rev-vdW-DF2 run on the reaction Al(CH3)3Cl* → Al(CH3)2Cl* + CH3* on Ru(0001) (remark: this method missed its lab check; a bond is so stretched that an adsorbate may be little more than its pieces; the top lies below the separated reactants or products) finished: activation barrier from the adsorbed reactant = 0.10 eV
optB88-vdW//rev-vdW-DF2 run on decomposition of adsorbed BH2N(C(CH3)(NCH3))(CH3) to adsorbed N,N'-dimethylacetamidinate and adsorbed BH2 over Rh(111), Me-amd: N,N'-dimethylacetamidinate (remark: the same calculation in rev-vdW-DF2 missed its lab check; a lower, chelated state may have been missed) finished: activation barrier from the adsorbed reactant = 0.74 eV
optB88-vdW//rev-vdW-DF2 run on elementary step cyclo[CH2CH2CH2CHCH]* → cyclo[CH2CH2CHCHCH]* + H* on the Ir(100) surface (remark: the same calculation in rev-vdW-DF2 missed its lab check) finished: activation barrier from the adsorbed reactant = 0.46 eV, energy of the transition state relative to the gas-phase reactant = -1.33 eV
r2SCAN+rVV10//rev-vdW-DF2 run on elementary step H2* → 2H* on Mo(321) with an O precoverage of 10.8 × 10¹⁴ atoms/cm², 1.11 nm² surface supercell (remark: the same calculation in rev-vdW-DF2 missed its lab check on clean surfaces' barriers) finished: activation barrier from the adsorbed reactant = 0.17 eV
rev-vdW-DF2 run on reaction Ru(dmbd)(CO)3* → Ru(CH3C(CH2)C(CH2)CH2)(CO)3* + H* on Al-terminated RuAl(100) precovered with 16.1 H per nm², 1.61 nm² cell, dmbd: 2,3-dimethylbutadiene (remark: this method missed its lab check on clean surfaces' barriers) finished: activation barrier from the adsorbed reactant = 0.81 eV, energy of the transition state relative to the gas-phase reactant = -1.57 eV, energy of the transition state less that on the clean surface, both relative to the gas = -1.06 eV